Computed values

MoW2N3 (space group P-6m2, hexagonal) by PBEsol -> unit cell dimension a 2.849 Å, c 8.591 Å
GaY3O (space group Cmcm, orthorhombic) by LDA (remark: doubtful: it includes the strain energy of another functional's geometry) -> formation energy per atom -1.6 eV per atom
In3Bi3Se3S5 (space group P1) by r2SCAN -> average volume per atom 28 Å³/atom
Co7Hf4Ge6 (space group Im-3m, cubic), Sn at the Co position (6-fold site), 1 in 14 by r2SCAN -> unit cell dimension a 7.888 Å, ⟨d_NN⟩ (dopant site, 6-fold coordination) 2.671 Å, relative change in volume per atom 4.240 %
Nb3Si2 (space group P4/mbm, tetragonal), (100) facet, 10.1 Å film by PBEsol -> γ_surf 2.7 J/m^2
CuPt2SrSi2 (space group P-3m1, trigonal), (10-10) facet, 14.4 Å film by HSE06 -> electron work function 4.3 eV
Ni2PdCo2 (space group R-3m, rhombohedral), (10-11) facet, 8.8 Å film by PBEsol -> net spin moment 1.0 μ_B/atom
Bi2Pb2S5 (space group P-3m1, trigonal), freestanding sheet, 1 layer by v2-sregTM -> calculated smallest valence-to-conduction band gap at the same k-point 1.089 eV
Mo3Zr2Si4 (space group P2_1/c, monoclinic), (010) facet, 6.7 Å film by r2SCAN -> average DOS within approximately ±0.2 eV of the Fermi level 0.519 states/eV per atom
K3YCl6 (space group R-3) by PBEsol -> unit cell dimension a 7.758 Å, c 18.41 Å, mass per unit volume 2.175 g/cm³, nearest-neighbor distance averaged over all atoms 2.763 Å, average nearest-neighbor distance around K (CN = 6) 3.146 Å
Rh6IrFe2 (space group C2/m, monoclinic), (001) facet, 12.9 Å film by PBEsol -> electron work function 5.1 eV
LuCuAs2 (space group P4/nmm), Co substituting for Cu, 1 in 8 by PBEsol -> substitutional energy 0.5 eV
α-FeMoO4 (space group C2/m) by PBEsol+DMFT -> largest persistent d-electron local moment in the paramagnet 3.784 μ_B, highest instantaneous on-site magnetic moment of the d electrons 3.826 μ_B
ordered Ba0.25Sr0.75O (space group Pm-3m, cubic) by r2SCAN+rVV10 -> calculated width of the largest electronic gap close to E_F 2.844 eV, calculated energy separation between the highest filled and lowest empty states 2.844 eV
MgZr3 (space group Pmmn) by HSE12s -> average DOS within approximately ±0.2 eV of the Fermi level 0.750 states/eV per atom
Y3GeTe2 (space group P-3m1, trigonal), neutral antisite Te on the Ge sublattice, 24-atom cell by r2SCAN -> average DOS within approximately ±0.4 eV of the Fermi level 0.398 states/eV per atom
In2GaP2As (space group Cm) by PBEsol -> average volume per atom 24 Å³/atom
Ga4B2As5Sb (space group P3m1, trigonal), neutral vacancy on the B sublattice (site 1 of 2), 36-atom cell by r2SCAN (remark: doubtful: the moment doesn't fit the electron count, so bands are partly filled on this k-mesh) -> net spin magnetic moment per cell 1.375 μ_B, largest single-site spin moment (m_max) 0.148 μ_B
D024 Pt3Zr, (0001) facet, 20.8 Å film by LDA -> average DOS within approximately ±0.2 eV of the Fermi level 0.278 states/eV per atom
Co2CaAs2 (space group P4/nmm, tetragonal), (100) facet, 6.1 Å film by LDA -> calculated VBM–CBM gap 0.0 eV
CuCoIrSi (space group F-43m, cubic), neutral vacancy on the Ir sublattice, 32-atom cell by HSE06 -> average DOS within approximately ±0.4 eV of the Fermi level 0.317 states/eV per atom
CuPtLa2Mg4 (space group Amm2, orthorhombic), (010) facet, 4.3 Å film by PBEsol -> average DOS within approximately ±0.2 eV of the Fermi level 0.643 states/eV per atom
GaZrSc2N (space group P4/mmm, tetragonal) by PBEsol -> average DOS within approximately ±0.4 eV of the Fermi level 0.494 states/eV per atom
SnGeSb4Te8 (space group Pm), neutral Sb vacancy (site 3 of 4), 28-atom cell by r2SCAN -> calculated width of the largest electronic gap close to E_F 0.254 eV, calculated energy separation between the highest filled and lowest empty states 0.000 eV
ordered W0.75Mo0.25C (space group P-6m2, hexagonal), (11-20) facet, 4.3 Å film by HSE06 -> calculated VBM–CBM gap 0.0 eV
InZr3Hf3 (space group P6_3/m, hexagonal), Ti at the Zr position, 1 in 12 by PBEsol -> substitutional energy 0.2 eV
Rh2Sb (space group Pnma), (100) surface, 5.7 Å film by PBEsol -> γ_surf 1.0 J/m^2
Mg3Zn8Al (space group Cm) by rev-vdW-DF2 -> average DOS within approximately ±0.4 eV of the Fermi level 0.289 states/eV per atom
NiCuSrF6 (space group C2, monoclinic) by HSE06 -> minimum distance between any two atoms 1.941 Å
NiHfSc (space group Pnma, orthorhombic), (001) facet, 3.8 Å film by mBEEF -> electron work function 2.9 eV
Mo2IrNiGe2 (space group P-4m2), (001) surface, 18.9 Å film by r2SCAN -> average DOS within approximately ±0.2 eV of the Fermi level 0.677 states/eV per atom, spin polarization near the Fermi level 0.85 %, largest single-site spin moment (m_max) 0.913 μ_B
CaPtGa6 (space group P4/mmm), Co substituting for Pt, 1 in 4 by r2SCAN -> unit cell dimension a 4.241 Å, c 8.226 Å, ⟨d_NN⟩ (dopant site, 8-fold coordination) 2.426 Å, relative change in volume per atom -1.719 %